According to r2SCAN+rVV10, the reaction Ru(tmm)(CO)3 → Ru(tmm)(CO)2* + CO* (Ru(tmm)(CO)3 = tricarbonyl(trimethylenemethane)ruthenium) at a full inhibitor layer of benzenethiol (bound by PhSH → C6H5S* + ½ H2; 1.9 per nm²), less one molecule per cell, on bare Ru(0001) surface (1.57 nm² cell) (remark: an unconfirmed saddle; the inhibitors move aside, over an unknown barrier) has a reacting Ru-C distance at the transition state (shorter of two) of 1.99 Å, a reacting Ru-C distance at the transition state (longer of two) of 2.55 Å and a reacting Ru-Ru distance at the transition state of 2.80 Å.